DFT results

PET-OMAD-S (machine-learned potential) predicts that V3SnN (space group Pm-3m) has an incompressibility of 200 GPa.